crystal  symmetry  theory  remark  result
As4 Cd2 Si1 Sn1  I-4, #82  r²SCAN+SOC  -  calculated VBM–CBM gap 0.46 eV
Ba1 Ra2 Se6 Sr3  Cm, #8  PBEsol  doubtful: it relaxed to a cell whose proportions differ from the given one's by over 8%  atomic volume 33.4 Å3/atom